| Crystal | Space group | Method | Remark | ΔE<sub>f</sub> [eV per atom] |
|---|---|---|---|---|
| Hg3SnS4 | Cmmm | SevenNet-0 (machine-learned potential) | doubtful: it relaxed to a cell whose proportions differ from the given one's by over 8% | -0.1 |